Simulation summary

Crystal  System  Functional  Remark  Result
bare α-Al2O3(0001)  surface Al atom (bonded to 5 O; 1.5 Å below the adsorbate-free surface's top heavy atom) beside reacted SiI4 (split into I3Si (on Al and O) and I (on Al)), coverage 0.73 per nm²  PBEsol ΔSCF on r2SCAN+rVV10 geometries  its lab check passed, but had no case like this; other products may be lower  Al 2p3/2 core-level shift with respect to the substrate line 0.39 eV
bare, unpassivated (10-10) AlN  surface Al atom (bonded to 3 N, and to Cl of the adsorbate; level with the adsorbate-free surface's top heavy atom) beside intact adsorbed AlMe2Cl, adsorbed at an areal density of 1.08/nm²  PBEsol ΔSCF on r2SCAN+rVV10 geometries  its lab check passed, but had no case like this; at best metastable, as a reacted form is lower  Al 2p3/2 core-level shift with respect to the substrate line 0.58 eV
bare NiAl(110)  surface Al atom (bonded to 6 Ni and 3 Al, and to O of the adsorbate; 0.2 Å above the adsorbate-free surface's top heavy atom; one of 2 alike) beside intact adsorbed Si(OEt)4, coverage 1.08 per nm²  PBEsol ΔSCF on r2SCAN+rVV10 geometries  its lab check passed, but had no case like this; partly dissociated, with a bond stretched by over 18%  Al 2p3/2 core-level shift with respect to the substrate line 0.35 eV
bare, unpassivated (110) RuAl  surface Al atom (bonded to 6 Ru and 4 Al, and to Al of the adsorbate; 0.1 Å below the adsorbate-free surface's top heavy atom) beside intact adsorbed Al(NMe2)3, adsorbed at an areal density of 1.00/nm²  PBEsol ΔSCF on r2SCAN+rVV10 geometries  its lab check passed, but had no case like this  Al 2p3/2 core-level shift with respect to the substrate line 0.19 eV
(101)-oriented α-cristobalite SiO2 with a single-silanol surface concentration of 4.9 × 10¹⁴ cm⁻²  Al atom (bonded to 3 O, and to O of the surface) of intact adsorbed Al(OiPr)3, adsorbed at an areal density of 0.61/nm²  PBEsol ΔSCF on r2SCAN+rVV10 geometries  not checked against measurements  core-level Al 2p3/2 binding-energy shift (relative to Al bonded to 3 O in gaseous Al(OiPr)3) -0.40 eV